Compound  Space group  Theory  Electron-phonon coupling λ, with spin-orbit coupling
RaAgAu intermetallic  No. 187  linear response in PBEsol, with spin-orbit coupling  0.22